{"formula": "SiMe2(NMe2)2 adsorbed on bare Cu2O(111)", "case": "coverage 0.81 per nm², intact", "xc": "HSE06-D3//r²SCAN+rVV10", "remark": "not checked against measurements; the surface is metastable, as it has a lower form", "E_ads (negative for stable adsorption) [eV]": -1.99}
{"formula": "gaseous SiMe4", "case": "name: tetramethylsilane", "xc": "ωB97X-D3(BJ)", "q_Hirshfeld(Si) [e]": 0.39, "Hirshfeld charge on each CH3 ligand [e]": -0.10}
{"formula": "Al6Re", "sg": "Cmcm", "xc": "PBEsol + defect scattering theory", "remark": "not checked against measurements; this defect holds the excess only below a site fraction of about 3e-09 at 400 °C; only the initial slope, as a whole at.% may add far less; may not be converged with the cell's size", "residual resistivity per at.% of excess Re (dilute limit, with Al vacancy as the compensating defect, at the 8f Al site) [μΩ cm]": 266}
{"formula": "reaction Mo((CH3)3CN)2(N(CH3)2)2(NH)* → Mo((CH3)3CN)2(HN(CH3)2)(N(CH3)2)N* on Mo/N-terminated β-Mo2N(001)", "xc": "r²SCAN+rVV10//rev-vdW-DF2", "remark": "this method puts whole depositions too far uphill", "surface reaction energy ΔE, each adsorbate in its own cell [eV]": 0.08}
{"formula": "vitreous HfSiO4", "case": "reaction Si-O + H2 → Si-H + H-O of one molecule with one Si-O bond, at the bond with the most stable TS found", "xc": "r²SCAN on r²SCAN+rVV10 geometries", "remark": "barely checked against measurements; a learned potential made the glass; probably about 0.2 eV too low, to judge by coupled cluster on molecules; the search is unsure in glasses with a metal; the attacked bond doesn't fully break", "transition-state energy above the molecule's lowest state beside the bond [eV]": 1.28}
{"formula": "TiN (100), bare", "case": "reaction [C2H3O2]* + HfCl4 → Cl* + [C2H3O2]HfCl3* at a full inhibitor layer of acetic acid (bound by AcOH → C2H3O2* + ½ H2; 5.6 per nm²), simulation cell cross-section 1.78 nm²", "xc": "optB88-vdW//r²SCAN+rVV10", "remark": "not checked against measurements; in the adsorbed product the ligand only bridges to the surface; other bonds change too", "reaction energy to the adsorbed products, relative to the separated reactants [eV]": -0.89}
{"formula": "amorphous oxide with a metal composition of In:Ga:Zn = 2:1:1", "case": "In atom (neighbours O at 2.11, 2.17, 2.19, 2.19, 2.22 and 2.23 Å; nearest metal Ga at 3.02 Å; 3.42 Å from the defect) at interstitial H (charge 0; as H on metal; nearest metals Ga at 1.9 Å, Zn at 2.6 Å, Ga at 2.7 Å, Ga at 2.8 Å and In at 2.9 Å)", "xc": "HSE06 on r²SCAN geometries", "remark": "a learned potential made the glass; this form is never the stable one in HSE06", "local s spin magnetization inside the PAW sphere [electrons]": -0.001, "p-orbital spin population in the atom's PAW sphere [electrons]": -0.001, "on-site d spin population (PAW sphere) [electrons]": 0.000}
{"formula": "Ni adatom on free-standing O-doped 1H-MoTe2 monolayer (one upper-face Te replaced by O)", "case": "at the saddle point for penetration through the sheet", "xc": "r²SCAN+rVV10", "ΔE_def(sheet) [eV]": 1.61}
{"formula": "CNH* dissociation into NH* and C* on the Al-terminated Al3Ti(110) surface", "xc": "r²SCAN+rVV10//rev-vdW-DF2", "remark": "not checked against measurements", "surface reaction energy ΔE, each adsorbate in its own cell [eV]": -0.95}
{"formula": "zinc-blende ZnS", "sg": "F-43m", "case": "Ge on Zn's site, in its lowest form at each charge", "xc": "DFT (r2SCAN)", "remark": "not checked against measurements", "relaxation volume at charge +1, Fermi level at the top of the valence band [Å3]": 10.8, "relaxation volume for q = +1, EF at the CBM [Å3]": 20.2, "strain derivative of the defect formation energy, dE_f/dε, for biaxial tension in the (001) plane, q = +1, EF at the VBM [meV/%]": -43, "slope of defect formation energy vs. tensile strain, uniaxial stress along [110], charge +1, Fermi level at the valence band edge [meV/%]": -22}
{"formula": "TiO2 (brookite, 3 Zr in place of Ti per 8 f.u. cell)", "case": "one special quasirandom structure, stress-free, space group P1", "xc": "HSE06 on r²SCAN+rVV10 geometries", "remark": "not checked against measurements; the brookite cell is partly reconstructed; the brookite cell's phonons weren't tested", "calculated bandgap [eV]": 4.42}
{"formula": "gaseous CH2C≡CH", "case": "name: propargyl radical", "xc": "ωB97X-D3(BJ)", "zero-point vibrational energy (ZPVE) [eV]": 1.130, "smallest harmonic wavenumber [cm^-1]": 362, "highest harmonic vibrational frequency [cm^-1]": 3471}
{"formula": "clean amorphous InGaZnO4", "case": "surface In atom (bonded to 4 O, and to Cl of the adsorbate; 1.0 Å below the adsorbate-free surface's top heavy atom) beside intact adsorbed InCl3, adsorbate coverage of 0.86 per nm²", "xc": "PBEsol ΔSCF on r²SCAN+rVV10 geometries", "remark": "its lab check passed, but had no case like this; one small patch, and a learned potential made the glass; its calibration, in a metal, may not carry over", "In 3d5/2 BE (vs. E_vac of the adsorbate-free surface, one-point calibration to experiment) [eV]": 450.28}
{"formula": "polar orthorhombic (Pca21) HfO2 with Ba on 3.12% of the cation sites and compensating vacancies on 1.56% of the O sites", "case": "zero external stress, single Hf31BaO63 SQS cell, concerted ferroelectric switching by O migration across the cation layers via Pbcm", "xc": "DFT (r2SCAN)", "remark": "the same calculation in r2SCAN+rVV10 missed its lab check; real films switch at far lower fields", "ideal coercive field from the steepest point of the switching energy profile, forward [MV/cm]": 20.2, "intrinsic Ec from the steepest slope of the path (backward) [MV/cm]": 18.7}
{"formula": "amorphous-phase In2O3", "case": "O atom (bonded to 3 In at 2.05 to 2.07 Å), sample 3, generated by quenching, no defect introduced", "xc": "HSE06 on r²SCAN geometries", "remark": "such values missed their lab check; a learned potential made the glass", "C_Q(¹⁷O) [MHz]": 3.90}
{"formula": "rutile-phase TiO2 containing 2 Al in place of Ti and 1 vacant O site per 16 formula units", "case": "one stress-free SQS cell, Cm symmetry, axes of ideal rutile with a ≤ b, monodomain, T = 0 K, fixed strain", "xc": "DFT (PBEsol)", "remark": "the same calculation in r2SCAN+rVV10 missed its lab check; the cell is polar, so this may be a frozen ferroelectric's response; undoped rutile TiO2 comes out much too soft", "large-signal permittivity along c over ±1 MV/cm": 196, "field-induced polarization at 1 MV/cm along c (stiffer field polarity) [μC cm⁻²]": 15.03, "energy storage density at 1 MV/cm in the stiffer direction along the c axis [J/cm³]": 6.50, "field-induced polarisation along c at 1 MV/cm, softer sense [μC cm⁻²]": 19.44, "stored energy density at 1 MV/cm along c (softer field polarity) [J/cm³]": 8.23}
{"formula": "otherwise hydrogen-covered, 2×1-reconstructed (001) surface of silicon", "case": "reaction F* + H* → HF(g) (recombinative desorption) at the two atoms of one dimer (Si-F and Ge-H), slab area 2.36 nm² per cell", "xc": "r²SCAN+rVV10", "remark": "not checked against measurements", "reaction energy to the separated products [eV]": 2.87, "reaction energy (to the adsorbed products, before desorption) [eV]": 2.53, "energy cost of releasing the product molecule from the surface into the gas phase [eV]": 0.34}
{"formula": "surface reaction CHCHCHCHC(ads) + O(ads) → CHCCHCHC(ads) + OH(ads) on W(110)", "xc": "RPBE//rev-vdW-DF2", "activation barrier with respect to the separately adsorbed reactants [eV]": 1.63}
{"formula": "amorphous oxide with a metal composition of In:Ga:Zn = 5:1:3", "case": "O atom (neighbours Zn at 2.07 Å (which has 4 O), In at 2.09 Å (6 O), In at 2.11 Å (6 O), In at 2.20 Å (5 O); 2.5 Å from the defect) at interstitial H (charge -1; as H on metal; nearest metals Zn at 1.7 Å, In at 2.0 Å, In at 3.0 Å, Zn at 3.1 Å and In at 3.5 Å)", "xc": "LAK ΔSCF on r²SCAN geometries", "remark": "not checked against measurements; a learned potential made the glass; usually not the lowest form at this charge; without the cell's charged background, about 0.2 eV higher per unit of positive charge", "EB(O 1s) − ⟨EB(O 1s, defect-free film)⟩ [eV]": -0.70}
{"formula": "amorphous In-Ga-Zn oxide (In:Ga:Zn = 1:1:4)", "case": "H atom (of a hydroxyl; nearest O at 0.969 and 2.36 Å; its O has Zn at 1.99 Å (which has 4 O), Zn at 2.03 Å (5 O)) at interstitial H (charge -1; as a hydroxyl; nearest metals Zn at 2.4 Å, Zn at 2.4 Å, Ga at 3.1 Å, In at 3.4 Å and Ga at 3.4 Å)", "xc": "HSE06 on r²SCAN geometries", "remark": "such values missed their lab check, which had only other elements; a learned potential made the glass; metals trap two of the electrons, and in HSE06 such forms are almost never as stable as charge +1", "²H C_Q [MHz]": 0.295, "ηQ": 0.07}
{"formula": "O vacancy near the interface of Hf0.5Zr0.5O2/SiO2 on Si(001)", "case": "0.1 Å into the amorphous Hf0.5Zr0.5O2 from interface 2, the first interface of SiO2 with Hf0.5Zr0.5O2, total charge 0, reaction: the O vacancy + H2 → 2 H on its cations", "xc": "r²SCAN + harmonic transition-state theory", "remark": "one path at one site in one model; only H's modes are counted; no tunnelling; not checked against measurements", "forward kinetic isotope effect, kH/kD, at 125 °C": 2.1, "forward kinetic isotope effect, kH/kD, at 400 °C": 1.9, "KIE (kH/kD) of the reverse reaction at 125 °C": 1.7, "KIE (kH/kD) of the reverse reaction at 400 °C": 1.5}
{"formula": "CrO2F2⁻(g) → CrOF2⁻(g) + O(g)", "xc": "ωB97M-V//ωB97X-D3(BJ)", "remark": "not checked against measurements; unsure, as CCSD(T) disagrees; the double hybrid and the other functionals disagree", "ΔE_diss(0 K) [eV]": 4.83}
{"formula": "amorphous In-Ga-Zn oxide (In:Ga:Zn = 3:2:1)", "case": "In atom (bonded to 6 O; 2.70 Å from the defect) at an O vacancy holding two H (charge +2; as one H on metal and a hydroxyl; the missing O was bonded to 2 In, 1 Ga and 1 Zn; nearest metals Ga at 1.9 Å, Zn at 2.4 Å, In at 2.7 Å, In at 3.0 Å and In at 3.7 Å)", "xc": "HSE06 on r²SCAN geometries", "remark": "such values missed their lab check, which had only other elements; a learned potential made the glass; the sign means little, as η is near 1", "¹¹⁵In quadrupole coupling C_Q (eQV_zz/h) [MHz]": -257}
{"formula": "wurtzite ZnO with Mg on 75% of the cation sites", "case": "stress-free, one quasi-random Mg36Zn12O48 cell", "xc": "hybrid DFT (HSE06)", "remark": "not checked against measurements", "a [Å]": 3.269, "unit-cell parameter c [Å]": 5.113}